DFT results

## glassy InGaZnO4, Ga atom (with a share of the trapped electrons; neighbours O at 1.89, 1.90 and 1.95 Å; nearest metal Zn at 2.50 Å; 1.47 Å from the defect) at an O vacancy (charge 0; the missing O was bonded to 1 Ga and 2 Zn; nearest metals Ga at 1.5 Å, Zn at 1.5 Å, Zn at 2.2 Å, Ga at 3.2 Å and Ga at 3.6 Å)
HSE06 ΔSCF on r2SCAN geometries results
remark: not checked against measurements; a learned potential made the glass
gallium 2p core-level binding energy minus its mean value in the film without defects: -0.59 eV